Computed values

Calculations on a vacuum-separated Hf0.5Zr0.5O2 (100) slab containing 6 cation planes and constructed from the antipolar orthorhombic structure (space group Pbca) (indexing cell: 10.0 × 5.2 × 5.1 Å, cation order: alternating Hf/Zr planes, H2O coverage: 3 per 27 Å² cell on each face) with one-shot HSE06 on r2SCAN+rVV10 orbitals and geometries (remark: not checked against measurements; the bare film is only metastable; some molecules are loosely bound and turn easily; sensitive to the arrangement of H) yield an ionisation energy minus that of the adsorbate-free film (taken from the bulk valence band edge, mean of both sides) of -1.33 eV.
With rev-vdW-DF2, we obtain for the intermediate state of parallel-stacked bilayer GaSe midway between the AbbA BccB and AbbA CaaC configurations (compressed along the stacking direction at 2 GPa, stacking written bottom first, anions in caps) (remark: not checked against measurements; sensitive to the choice of valence shells) a ΔE/ΔH relative to the AbbA BccB stacking of 32.29 meV per unit cell and a vertical distance between the nearest atomic planes of adjacent layers of 3.031 Å.
Calculations on a C atom (bonded to 3 H and O; one of 4 alike) of intact adsorbed Sn(OMe)4 on adsorbate-free Cu (111) facet (coverage = 1.14/nm2) with r2SCAN ΔSCF on r2SCAN+rVV10 geometries (remark: not checked against measurements; partly dissociated, with a bond stretched by over 18%; the hole is probably overscreened in this small cell; a charge-transfer final state, so the main line may lie higher) yield a core-level C 1s binding-energy shift (relative to C bonded to 3 H and O in gaseous Sn(OMe)4, after adding the adsorbate-free surface's work function) of -0.94 eV and a final-state (screening) part of the C 1s shift (relative to C bonded to 3 H and O in gaseous Sn(OMe)4, after adding the adsorbate-free surface's work function) of -1.44 eV.
With r2SCAN ΔSCF, we obtain for an O atom (neighbours Zn at 1.94 Å (which has 4 O), Zn at 1.98 Å (4 O), Zn at 2.00 Å (4 O), In at 2.16 Å (6 O)) in amorphous In-Zn-O with In:Zn = 1:2 (defect-free, melt-quenched sample 3) (remark: not checked against measurements; a learned potential made the glass) an O 1s binding energy relative to the average for oxygen in the defect-free film of 0.43 eV.
With optB88-vdW//rev-vdW-DF2, we obtain for H2_ads → 2 H_ads on Rh(211) (CH2CHCH2 precoverage = 2.8 nm⁻²) (slab cell with a surface area of 1.07 nm²) (remark: not checked against measurements; an adsorbed state may be short-lived; it may split as it lands) a reaction energy relative to isolated adsorbed species, without coadsorbate interactions of -0.47 eV.
With harmonic transition-state theory on r2SCAN+rVV10//rev-vdW-DF2, we obtain for the reaction Ru(cod)(CO)3* → Ru(cyclo[CCH2CH2CHCHCH2CH2CH])(CO)3* + H* on Ru(0001) precovered with 7.5 NH per nm² (1.59 nm² cell, cod: 1,5-cyclooctadiene) (remark: the same calculation in rev-vdW-DF2 missed its lab check on clean surfaces' barriers; the layer has a lower arrangement that the search missed; the barrier may be too high, as the path starts above the reactants' lowest state; the saddle has no imaginary mode on a rigid slab; may be too fast, as any rise to the separated fragments isn't counted) a base-10 logarithm of the reaction probability per incident gas molecule at 300 °C, if not blocked by the layer of 0.0.
Calculations on the etch step (*Ge)SiBr3 → *GeBr + SiBr2(g) (SiBr2 leaving) on Ge(111), with one H on each top Ge atom (1.25 nm² cell) with transition-state theory on r2SCAN+rVV10 (remark: this method missed its lab check on barriers; the products lie above the transition state; the saddle may be that of another motion) yield a log (base 10) of the elementary rate constant for barrier crossing, in 1/s, at a temperature of 25 °C of -15.9, a log (base 10) of the elementary rate constant for barrier crossing, in 1/s, at a temperature of 250 °C of -3.3 and a log (base 10) of the elementary rate constant for barrier crossing, in 1/s, at a temperature of 600 °C of 3.4.
With RPBE//rev-vdW-DF2, we obtain for adsorbed CH4 on the silicon-terminated (10-12) surface of NbSi2 already bearing 7.8 CH3 per square nanometer (slab cell with a surface area of 1.53 nm²) (remark: the same calculation in rev-vdW-DF2 missed its lab check on clean surfaces; the surface itself rearranges; may include a further rebuilding of the surface) an adsorption energy, with more negative values meaning stronger binding of 0.08 eV and a ΔΔE_ads vs. clean surface (positive = weaker binding) of 0.03 eV.
With RPBE//r2SCAN+rVV10, we obtain for the reaction Ga(C2H5)3(g) → Ga(C2H5)2* + C2H5* (dissociative adsorption; Ga(C2H5)2 goes to the As atom and C2H5 to the In atom) at a threefold atom at the trench's edge and the dimer atom that it bears (bare In and bare As) on clean InAs(001)-β2(2×4) (2.96 nm² cell) (remark: r2SCAN+rVV10 missed its lab check on barriers) an activation barrier from the adsorbed state of 0.02 eV, a ΔE‡ measured from the infinitely separated reactants of 0.41 eV, a reverse reaction barrier of 0.52 eV and an overall barrier height, largest energy difference between any state and a later, higher one of 0.41 eV.
With r2SCAN ΔSCF on HSE06 geometries, we obtain for a Si atom (bonded to 1 H at 1.49 Å, 2 Si at 2.35 Å and 1 Ge at 2.40 Å; bonded to the added H; 1.5 Å into the Si0.75Ge0.25 from the Si0.75Ge0.25/SiO2 interface at the channel's upper face) at a Si vacancy with added H (charge -1; 2.6 Å into the Si0.75Ge0.25 from the Si0.75Ge0.25/SiO2 interface at the channel's upper face) in a stack of HfO2/SiO2 on Si0.75Ge0.25(001) strained to Si (remark: atoms' shifts narrowly missed their lab check; one small model of the interface; the alloy is an ordered stand-in; the frozen core made Si's shifts 12% too large in test molecules) a Si 2p core-level shift (CLS) referenced to the same atom in the defect-free cell of -0.30 eV.
With r2SCAN+rVV10, we obtain for the etch step (*N)2(*NH)Si(SH) + HF(g) → (*N)2SiF(SH) + *NH2 (HF breaking the Si-N back bond (to *NH)) on β-Si3N4(0001) with NH2 and NH coverages of 6.0 and 6.0 nm⁻² (A_cell = 1.50 nm²) (remark: the path runs on past a lower adduct) a zero-point energy correction to the reaction energy relative to the separated reactants of 0.12 eV.
Calculations on gaseous GeMe3(Me-amd) (name: (N,N'-dimethylacetamidinato)trimethylgermane) with binary-encounter-Bethe (BEB) theory on G0W0 levels//ωB97X-D3(BJ) (remark: this method missed its lab check) yield a maximum total electron-impact ionization cross section of 29.9 Å².
Calculations on Hf incorporated on the Si sublattice adjacent to S incorporated on the O sublattice (Hf_Si–S_O) in α-quartz SiO2 in #154 (charge -1, spin 1/2, about C1 symmetry, nucleus: O with 2 Si at 1.61 to 1.62 Å, 3.39 Å from the atom with the most spin) with PBEsol on HSE06 geometries (remark: this charge is never the stable one) yield an isotropic ¹⁷O HFCC of -16.7 MHz, an anisotropic ¹⁷O hyperfine coupling constant b (A∥ = a + 2b) of -0.83 MHz, a ¹⁷O quadrupole coupling constant of -5.11 MHz and an atomic spin population (Voronoi partitioning) of 0.030 electrons.
With one-shot HSE06 on r2SCAN+rVV10 orbitals and geometries, we obtain for an unsupported 6-cation-layer (001) slab cleaved from ferroelectric o-ZrO2 (Pca21) (polar axis c, with 1 × (O²⁻ added on the positive face and O²⁻ taken off on the negative face) per 27 Å² cell, faces named by its polarization as cut) (remark: not checked against measurements; the film left that phase as it relaxed, and what it became depends on the search) a surface excess energy per unit area relative to the parent crystal, averaged over both sides of 1.276 J m-2 and a total energy relative to the bulk m-phase (P21/c) of 416.8 meV per cation.
Calculations on an O atom (bonded to 3 Ga; 2.73 Å from the defect) at interstitial H (charge +1; as a hydroxyl; nearest metals Ga at 2.4 Å, Ga at 2.5 Å, Ga at 2.5 Å, Ga at 2.6 Å and Ga at 3.0 Å) in amorphous form of Ga2O3 with r2SCAN meta-GGA (remark: such values missed their lab check; a learned potential made the glass) yield an electric quadrupole coupling constant C_Q of the O-17 nucleus of 6.36 MHz and an EFG tensor asymmetry of 0.58.
With HSE06 hybrid DFT, we obtain for In incorporated on the Hf sublattice adjacent to Y incorporated on the Hf sublattice (In_Hf–Y_Hf) in m-HfO2 (charge -1, spin 1/2, about C1 symmetry, nucleus: O with 2 Hf at 2.14 to 2.18 Å, 1 In at 2.19 Å and 1 Y at 2.32 Å, 2.47 Å from the atom with the most spin) (remark: this charge is never the stable one) an oxygen-17 hyperfine interaction tensor eigenvalue closest to zero of 0.01 MHz, a ¹⁷O principal hyperfine coupling constant (middle by magnitude) of 0.46 MHz, a largest-magnitude principal value of the ¹⁷O hyperfine tensor of -47.6 MHz and a core spin-polarisation contribution to A_iso(¹⁷O) of 13.4 MHz.
Calculations on ordered Cu-for-Ti substitution (1 per 8 Ti sites) in TiN in #225 (cell formula Ti7CuN8, SG R3m, charge 0, tensile axis [100], other σ_ij = 0) with GGA-PBEsol (remark: the cell distorts with no load, and only one orientation of that was followed) yield a true stress σ at a tensile strain of 1% of 3.39 GPa, a true stress σ at a tensile strain of 2.5% of 8.42 GPa, a true stress σ at a tensile strain of 5% of 15.8 GPa, a true stress σ at a tensile strain of 6.2% of 18.3 GPa, a true stress σ at a tensile strain of 7.5% of 20.0 GPa and a true stress σ at a tensile strain of 8.8% of 21.0 GPa.
Calculations on a Zn atom (bonded to 4 O; 2.84 Å from the defect) at interstitial H (charge +1; as a hydroxyl; nearest metals Ga at 2.5 Å, Ga at 2.6 Å, Ga at 2.6 Å, Zn at 2.7 Å and In at 2.8 Å) in amorphous In-Ga-Zn-O (In:Ga:Zn = 2:3:1) with HSE06 on r2SCAN geometries (remark: such values missed their lab check; a learned potential made the glass) yield a ⁶⁷Zn quadrupole coupling constant (C_Q) of 18.3 MHz.
With r2SCAN meta-GGA, we obtain for an O atom (bonded to 3 Ga; 3.65 Å from the defect) at interstitial H (charge -1; as H on metal; nearest metals Ga at 1.6 Å, Zn at 1.9 Å, Ga at 3.0 Å, Ga at 3.2 Å and Ga at 3.2 Å) in amorphous Ga-Zn-O with Ga:Zn = 5:1 (remark: such values missed their lab check; a learned potential made the glass; usually not the lowest form at this charge) an electric quadrupole coupling constant C_Q of the O-17 nucleus of 6.00 MHz and an EFG tensor asymmetry of 0.24.
Calculations on the reaction Al-O + HCl → Al-Cl + H-O of one molecule with one Al-O bond in amorphous Al3O3N network (attack at Al bearing 2 O and 2 N, one 1.76 Å bond chosen as representative, leaving O attached to 3 Al with its other bonds 93° and 137° from it) with transition-state theory on r2SCAN+rVV10 (remark: not checked against measurements; a learned potential made the glass; other bonds change too; the search is unsure in glasses with a metal; the attacked bond doesn't fully break; no tunnelling or back reaction) yield a log₁₀ k (k in s⁻¹, from the reactant complex, 400 °C) of 12.6, a lg r at 400 °C (reaction frequency r per bond in s⁻¹, gas uptake equilibrated at 1 bar) of -22.8, a log₁₀ k (k in s⁻¹, from the reactant complex, 900 °C) of 12.8 and a lg r at 900 °C (reaction frequency r per bond in s⁻¹, gas uptake equilibrated at 1 bar) of -10.9.
Calculations on gaseous Si2Cl6 (name: hexachlorodisilane (HCDS)) with binary-encounter-Bethe (BEB) theory on G0W0 levels//ωB97X-D3(BJ) (remark: not checked against measurements) yield a total EI cross section (12 eV) of 0.135 Å², a total EI cross section (15 eV) of 2.73 Å², a total EI cross section (20 eV) of 9.06 Å², a total EI cross section (30 eV) of 17.6 Å², a total EI cross section (50 eV) of 24.1 Å² and a total EI cross section (70 eV) of 25.1 Å².
With HSE06 hybrid DFT, we obtain for a Ga vacancy near the interface of HfO2 on GaN(0001) (3.5 Å into the GaN from interface 1, the Ga face, (0001), of GaN against HfO2, at a site bonded to 4 N) (remark: one site in one model; a metastable level; a broken-symmetry spin state; this method missed its lab check) an ε(0/-1) − E_VBM, GaN of 0.97 eV, a (0/-1) charge transition level below the CBM of GaN of 2.24 eV, a trap energy E_T − E_V for the 0/-1 transition, with respect to the a-HfO2 valence band of 2.06 eV and a trap level (0/-1) below E_C of a-HfO2 of 3.49 eV.
Calculations on the aqueous oxidation of the Ge-Ge bond of Ge(OGeH3)(GeH3)2-GeH3 (a cluster model of germanium under its native oxide) by peracetic acid (3 further explicit waters, etchant at 1 mol/L, multistep oxidation) with ωB97M-V/SMD//B3LYP-D4 (remark: this method missed its lab check; probably too high, as this functional overestimates saddles with a long O-O bond; ωB97M-V's barriers for Ge and SiGe are far above those from measured etch rates) yield a Gibbs energy of activation at 25 °C taken as the largest increase from the reactants or any preceding minimum of 103.5 kJ/mol, a log10 of the Eyring rate constant per bond (s⁻¹) at 25 °C and 1 M etchant of -5.3 and a log10 of the bimolecular Eyring rate constant per bond (L mol⁻¹ s⁻¹, 25 °C, dilute limit) of -5.3.
With r2SCAN meta-GGA, we obtain for C on As's site next to S on As's site in zinc-blende GaAs in F-43m (charge 0, Cs symmetry, local vibrational mode: the highest of 3, mainly a stretch of Ga-C) a harmonic frequency ω of 584 cm⁻¹, an ω_harm (64-site cell, 1 k-point) of 576 cm⁻¹ and a harmonic frequency with ¹³C substituted for ¹²C at the defect C atom of 563 cm⁻¹.
Calculations on As on C's site next to Be on C's site in C in Fd-3m (charge -1, atom: Be with 3 C at 1.61 Å and 1 As at 1.81 Å, part of the defect) with r2SCAN ΔSCF (remark: such values missed their lab check, which had only other elements; one k-point can split like atoms by about 0.3 eV) yield a ΔE_B(Be 1s) relative to Be_C (q = -2) of 1.62 eV.
Calculations on an O atom (bonded to 1 In and 2 Ga; 1.68 Å from the defect) at interstitial H (charge +1; as a hydroxyl; nearest metals Ga at 2.5 Å, Ga at 2.6 Å, Ga at 2.8 Å, Ga at 2.9 Å and In at 3.1 Å) in amorphous In-Ga oxide (In:Ga = 1:2) with r2SCAN meta-GGA (remark: not checked against measurements; a learned potential made the glass; includes a lasting rearrangement of the glass; without the cell's charged background, about 0.2 eV higher per unit of positive charge; with the core hole its sign may differ) yield an O 1s binding energy shift in the initial-state approximation, relative to the O mean in the pristine film of 0.21 eV and an O 1s BE shift (initial state only, same atom, defective minus pristine) of 0.50 eV.
Calculations on a Si dangling bond (backed by three Si, a centre of the Pb family) near the interface of SiO2 on (001) silicon (model 3) (0.9 Å into the Si from interface 1, total charge 0, reaction: Si-H + HF → Si-F + H2) with RPBE + transition-state theory with a kT/h prefactor (remark: one path at one site in one model; the products have a lower arrangement; not checked against measurements) yield a log10(k_rev/s⁻¹) with zero-point energy correction at 125 °C of -9.0 and a log10(k_rev/s⁻¹) with zero-point energy correction at 400 °C of 0.2.
Calculations on an O atom (bonded to 1 Ga and 2 Zn; 2.74 Å from the defect) at an O vacancy holding one H (charge -1; as H on metal; the missing O was bonded to 4 Zn; nearest metals Zn at 1.6 Å, Zn at 1.8 Å, Zn at 2.1 Å, Zn at 2.3 Å and Zn at 3.1 Å) in amorphous Ga-Zn-O with Ga:Zn = 1:5 with HSE06 on r2SCAN geometries (remark: such values missed their lab check; a learned potential made the glass; it may ionize in a larger cell; metals trap two of the electrons, and in HSE06 such forms are almost never as stable as charge +1) yield an electric quadrupole coupling constant C_Q of the O-17 nucleus of 4.99 MHz.
With r2SCAN+rVV10, we obtain for a Ta atom (bonded to 4 N, and to O of the surface) of intact adsorbed Ta(NtBu)(NMe2)3 on hydroxylated α-Al2O3(0001), with 15.3 bridging OH per nm² (coverage 0.73 per nm²) a shortest Ta-N bond distance of 1.80 Å, a longest Ta–N bond length of 2.04 Å, a Ta–O bond length to the surface of 2.60 Å and a z − z(top heavy atom of the adsorbate-free surface) of 2.8 Å.
Calculations on Hf on In's site in InAlP2 in P-4m2 with r2SCAN with HSE06 band edges + a polaron self-interaction correction (remark: spin-orbit coupling matters here, and is left out; less sure for a partly filled d or f shell; this method missed its lab check) yield a (0/+1) defect level above the top of the valence band of 1.67 eV and a (0/+1) defect level below the bottom of the conduction band of 0.60 eV.
Calculations on a Hf atom (bonded to 5 O at 2.01 to 2.07 Å; bonded to the added O; 2.8 Å into the amorphous HfO2 from the electrode's outer plane) at O on N's site (0.9 Å outside the electrode's outer plane) in a stack of TaN(001)/a-HfO2/TaN(001) MIM structure with 4.8 added oxygen atoms per nm² with r2SCAN ΔSCF (remark: atoms' shifts narrowly missed their lab check; one small model of the interface; the stack has a lower, rebuilt form; without the defect, a final state screened by an electron from the metal, up to 1 eV under the poorly screened one; a final state screened by an electron from the metal, up to 1 eV under the poorly screened one; the frozen core made Hf's shifts 21% too large in test molecules) yield a Hf 4f core-level shift (CLS) referenced to the same atom in the defect-free cell of -0.23 eV.
With r2SCAN meta-GGA, we obtain for an In atom (neighbours O at 2.04, 2.13, 2.13, 2.16 and 2.24 Å; H at 2.14 Å; nearest metal In at 3.05 Å; 2.14 Å from the defect) at an O vacancy holding one H (charge 0; as H on metal; the missing O was bonded to 3 In and 1 Ga; nearest metals Ga at 1.7 Å, In at 2.2 Å, In at 2.7 Å, In at 2.8 Å and Ga at 3.5 Å) in amorphous In-Ga oxide (In:Ga = 1:1) (remark: not checked against measurements; a learned potential made the glass; this method's Ga and In couplings were 30 to 70% too small in two measured radicals; the isotropic part lacks core polarization; this form is never the stable one in HSE06) a ¹¹⁵In hyperfine tensor average (A_xx + A_yy + A_zz)/3 of 113 MHz, a ¹¹⁵In A-tensor principal value (smallest by absolute value) of 105 MHz, a ¹¹⁵In hyperfine interaction along the principal axis of second-strongest coupling of 106 MHz and a ¹¹⁵In HFCC (largest-magnitude principal component) of 127 MHz.